DFT results

When a surface Co atom (bonded to H and 9 Co; level with the adsorbate-free surface's top heavy atom; one of 2 alike) beside the adsorbed product of the step NH3 → NH2* + H* (NH3 dissociates at a bond to H) on clean Co(0001) (coverage 1.19 per nm²) is calculated with RPBE ΔSCF on r2SCAN+rVV10 geometries (remark: its calibration, in a metal, may not carry over; the product may have lower forms; about the mean of a spin-split line), the core-level Co 2p3/2 binding energy (from the Fermi level, calibrated to one measured line) is 778.15 eV.